{"compound": "amorphous In-Zn-O (cation ratio In:Zn = 72:28)", "method": "r2SCAN+rVV10", "remark": "a learned potential made the glass", "harmonic cV at 100 K [J/g·K]": 0.180, "harmonic cV at 150 K [J/g·K]": 0.257, "harmonic cV at 200 K [J/g·K]": 0.315, "harmonic cV at 250 K [J/g·K]": 0.356, "harmonic cV at 300 K [J/g·K]": 0.385, "harmonic cV at 400 K [J/g·K]": 0.420}